| Compound | Space group | Method | Energy of formation [eV/atom] |
|---|---|---|---|
| ZrCs2Cl4F2 | C2/m | rev-vdW-DF2 | -2.6 |
| Sb5Se5S2 | P-3m1 | r2SCAN+rVV10 | -0.2 |